r2SCAN+rVV10 run on BiAsSe3 (#160) finished: geometric thickness of one layer (without vdW radii) = 6.76 Å, layer strain upon isolation from the bulk = -0.4 %, bulk interlayer spacing = 9.59 Å, closest interlayer contact distance = 3.66 Å